Task: estimate the DFT (LDA) result for polar o-phase HfO2 (Pca2_1) doped with Mg on 3.12% of cation sites, with 1.56% of the O sites vacant for charge compensation and a further 1.56% vacant uncompensated (at zero stress, single quasirandom Hf31MgO62 supercell without domain walls, tensor axes: 1 long axis, 3 along P (P = 0 in fluorite)) (remark: not checked against measurements).
Answer: stress-form piezoelectric constant (e33) -1.44 C/m², stress-form piezoelectric constant (e31) -1.03 C/m², stress-form piezoelectric constant (e32) -1.25 C/m², stress-form piezoelectric constant (e15) -0.13 C/m² and stress-form piezoelectric constant (e24) 0.73 C/m²

Task: estimate the optB88-vdW//rev-vdW-DF2 result for Hf(NH3)CpCl3 adsorbed on Hf/N-terminated HfN(100) (remark: the same calculation in rev-vdW-DF2 missed its lab check; an adsorbate's ring lies on the surface, and has nearly left its metal).
Answer: formation energy referenced to solid Hf and gas-phase CH4, HCl, NH3 and H2 -4.57 eV

Task: estimate the ωB97X-D3(BJ) result for gaseous Hf(Si(OH)3)(CH3)2Cp.
Answer: μ_tot 1.22 D

Q: What does DD-PBE0 on r²SCAN geometries give for an extra Ga atom in amorphous HfO2 (charge 0, mean over cells' lowest sites) (remark: not checked against measurements; a learned potential made the glass; charge or spin leaves the guest in some cells; the glass settled further in some cells)?
A: The E_sol (ref. free Ga atom) is -0.29 eV.

Task: estimate the PBEsol on HSE06 geometries result for a Se atom occupying a P lattice site complexed with the In vacancy in indium phosphide (InP) (charge -1, spin 1/2, about Cs symmetry, nucleus: In with 4 P at 2.55 to 2.57 Å, 2.55 Å from the atom with the most spin) (remark: the isotropic part lacks core polarization).
Answer: Fermi contact hyperfine parameter a of ¹¹⁵In -71.6 MHz and ¹¹⁵In dipolar hyperfine coupling T (A∥ = A_iso + 2T) -1.27 MHz

Q: What does r²SCAN+rVV10 give for the band of the Mo-N stretch of NH2 bonded to Mo (mixed with the motion of the slab's own bonds; one mode per cell) at the reacting site after the step O-MoOCl3* + NH3 → O-MoOCl2(NH2)* + HCl (earlier: MoOCl4 binds at O-H and loses Cl as HCl) on α-cristobalite SiO2(101) with 4.9 single silanols per nm² (1.6 nm² cell) (remark: the product may have lower forms; less sure, as it couples to atoms that were held)?
A: The contribution of the assigned motion to the band is 61 %.

Q: What does r²SCAN-D4//ωB97X-D3(BJ) give for gaseous Zr(NCO)(NMe2)3 (name: tris(dimethylamido)(isocyanato)zirconium) (remark: not checked against measurements)?
A: The vertical ionization energy is 7.51 eV, the adiabatic ionisation energy is 6.99 eV, the EA_ad is 0.05 eV and the anion vertical electron detachment energy (VEDE) is 0.78 eV.

Q: What does DFT-r2SCAN give for a Ge atom occupying an Al lattice site complexed with a Ge atom occupying an Al lattice site in aluminum nitride (AlN) (ground-state configuration in each charge state) (remark: the pair may not be bound; not checked against measurements)?
A: The P_min (q = +2, E_F at VBM), lowest principal value of the elastic dipole tensor P_ij (P > 0 for expansion) is -4.8 eV, the middle eigenvalue of the elastic dipole tensor, charge state +2, E_F at the valence band maximum (positive for lattice expansion) is -4.7 eV and the P_max(q = +2, E_F = E_VBM), largest eigenvalue of the elastic dipole tensor (positive = expansion) is 15.4 eV.